Compound; Case; Functional; Remark; Result
gaseous iPrCp; name: isopropylcyclopentadienyl radical; ωB97X-D3(BJ); -; "lowest Hirshfeld spin population among the CH groups -0.04; max Hirshfeld ρ_spin on one CH group 0.37; spin population from Hirshfeld analysis on the carbon atom carrying no hydrogen 0.36"
gaseous MeCp⁺; triplet, cation of: methylcyclopentadienyl radical; ωB97X-D3(BJ); a ground state's spin is unsure; "lowest Hirshfeld spin population among the CH groups 0.36; max Hirshfeld ρ_spin on one CH group 0.43"
gaseous toluene⁺; doublet, cation of: toluene; ωB97X-D3(BJ); -; "lowest Hirshfeld spin population among the CH groups 0.02; max Hirshfeld ρ_spin on one CH group 0.35"